Simulation summary

Q: What does HSE12 give for Sc2HfTe4 (space group Cmmm, orthorhombic)?
A: The volume is 27.6 Å³ per atom.

Q: What does r2SCAN+SOC give for PtAg5 (space group Cmmm, orthorhombic)?
A: The volume is 16.8 Å³ per atom.

Q: What does PET-OMAD-S (machine-learned potential) give for InPS2Se2 (space group P1, triclinic)?
A: The shear modulus (Hill average) is 10.13 GPa, the Young's modulus (Hill average) is 25.72 GPa, the Poisson's ratio (Hill average) is 0.269, the longitudinal speed of sound in a polycrystal is 2.841 km/s, the transverse speed of sound in a polycrystal is 1.596 km/s and the elastic Debye temperature is 179.4 K.

Task: estimate the PBEsol result for CaIn2SiGe (space group C2/m, monoclinic).
Answer: formation energy -0.23 eV per atom

Q: What does r2SCAN+rVV10 give for Co5NiPt3 (space group P31m, trigonal)?
A: The formation energy is -0.02 eV per atom.

Q: What does MACE-MPA-0 (machine-learned potential) give for Ca2Cu2PAs (space group P-6m2, hexagonal) (remark: without LO-TO splitting)?
A: The highest zone-center phonon frequency is 249 cm⁻¹.

Task: estimate the PBEsol result for SnS2 (tin disulfide) (space group I-42d, tetragonal).
Answer: highest zone-centre vibration of the computed cell 358.6 cm⁻¹

Task: estimate the rVV10 result for Ca3Tl3SeS2Cl3 (space group Cm, monoclinic).
Answer: lowest optical phonon at the zone centre (negative if imaginary) 41.33 cm⁻¹

Task: estimate the HSE06 result for AgH (space group P63/mmc) (remark: without LO-TO splitting).
Answer: highest zone-center phonon frequency 1035 cm⁻¹

Q: What does r2SCAN give for NiCuZnAl (space group P4mm, tetragonal) (on the lattice of PdCuZnAl)?
A: The resistivity at 300 K is 8.8 μΩ cm.

Q: What does HSE12s give for Co6ZnGaSn4 (space group P6/mmm, hexagonal)?
A: The density of states within about 0.4 eV of the Fermi level is 0.297 states/eV per atom, the spin polarisation near the Fermi level is 2.74 % and the largest spin moment on one atom is 2.051 μB.

Task: estimate the HSE06 result for GeNb2SiSb2 (space group P-4m2).
Answer: density of states within about 0.2 eV of the Fermi level 0.155 states/eV per atom